DFT (PBE) predicts that BaCaYSbO6 (space group F-43m) has a lattice parameter along the a axis of 8.392 angstrom, a ρ_calc of 5.440 g/cc and a mean distance to the closest neighbouring atom of 2.209 angstrom.

DFT (PBE) gives monoclinic O2Si (space group C2, No. 5) (ε_biax = -1.5% in the (001) plane) an E_strained − E_unstrained of 3.125 meV atom⁻¹ and an average in-plane stress (σ_xx + σ_yy)/2 (tensile > 0) of -1.721 GPa.

SCAN predicts that cubic GeSi7 (space group P-43m, No. 215) (remark: without LO-TO splitting) has an ω_max(Γ) of 509 cm⁻¹.

DFT (PBE) gives monoclinic GeMoSi (space group P21/m, No. 11) (under uniaxial strain of +3% in the [100] direction) a volume per atom of 15.4 Å^3/atom.

DFT (PBE) gives InGaO3 (space group R-3) (-2% biaxial strain in the (0001) plane) a lowest optical-branch frequency at the BZ center (negative for an imaginary mode) of 126.5 cm⁻¹.

PET-OMat-S (machine-learned potential) gives tetragonal Al2Ru (space group I4/mmm, No. 139) (remark: without LO-TO splitting) an ω_max(Γ) of 433 cm⁻¹.

DFT (PBEsol) gives Hf2SnGeO8 (space group C2/m) an effective mass of electrons of 0.36 m_e.

PET-OMat-S (machine-learned potential) predicts that monoclinic Co3Ir4Ru (space group P2, No. 3) (remark: without LO-TO splitting) has an ω_max(Γ) of 227 cm⁻¹.